First-principles data

Compound, Space group, Case, Method, Remark, N(E) within ~0.2 eV of EF [states/eV per atom]
Au2Hf2In, "P42/mnm, tetragonal", "(100) slab, d_slab = 11.2 Å", r2SCAN, -, 0.641
C3HfTaV, "I4mm, tetragonal", "(110) slab, d_slab = 6.6 Å", HSE06, -, 0.231
CoHfSi2, "Cmcm, orthorhombic", "(001) slab, d_slab = 3.9 Å", HSE06, doubtful, 0.517
AuSb2Sn4, "C2/m, monoclinic", "(110) slab, d_slab = 7.9 Å", PBEsol, -, 0.334